Fe2Co3Ag3 (Pmmm)
functional: MACE-MPA-0 (machine-learned potential)
bulk modulus B: 139 GPa

Mg2Cl3Br (P-6m2)
functional: DFT-PBEsol
remark: doubtful
direction-averaged hole mass m_h (harmonic mean): 2.948 m0